Computed values

Mg$_3$CdS$_4$ (Pmn2$_1$) was studied in DFT (r2SCAN), where its D$_{calc}$ equals 2.79 g/cm³, its energy relative to competing phases equals 17 meV atom⁻¹ and its atomization energy per atom equals 3.70 eV/atom. Within DFT (r2SCAN), AgCu2SbSe4 (I-4) is found to have a D$_{calc}$ of 5.78 g/cm³, an energy relative to competing phases of 27 meV atom⁻¹, an atomization energy per atom of 3.11 eV/atom and a density of states at the Fermi energy of 0.22 per eV per atom. Within DFT (r2SCAN), monoclinic KZn(SO4)F (C2/c, no. 15) is found to have a D$_{calc}$ of 3.50 g/cm³, an energy relative to competing phases of 30 meV atom⁻¹ and an atomization energy per atom of 4.14 eV/atom. Within DFT (r2SCAN), C15 LuIr$_2$ is found to have a D$_{calc}$ of 17.88 g/cm³, an energy relative to competing phases of 21 meV atom⁻¹, an atomization energy per atom of 7.07 eV/atom and a density of states at the Fermi energy of 0.55 per eV per atom. La$_3$YO (Pm$\bar{3}$m) was studied in r²SCAN+rVV10, where its D$_{calc}$ equals 6.29 g/cm³, its energy relative to competing phases equals 56 meV atom⁻¹, its atomization energy per atom equals 5.23 eV/atom and its density of states at the Fermi energy equals 0.72 per eV per atom. Ba2SmInSe5 (Cmc21) was studied in r²SCAN+rVV10, where its D$_{calc}$ equals 5.73 g/cm³ and its energy relative to competing phases equals -11 meV atom⁻¹. caesium nitrate (CsNO$_3$) (Pmmn) was studied in DFT (r2SCAN), where its D$_{calc}$ equals 3.69 g/cm³, its energy relative to competing phases equals -142 meV atom⁻¹ and its atomization energy per atom equals 3.87 eV/atom. When CsNO3 (P31) is measured, the density is 3685 kg/m³ (298 K). Within DFT (r2SCAN), Li$_4$MgGa (P6/mmm) is found to have a D$_{calc}$ of 1.96 g/cm³, an energy relative to competing phases of 1 meV atom⁻¹, an atomization energy per atom of 1.99 eV/atom and a density of states at the Fermi energy of 0.36 per eV per atom.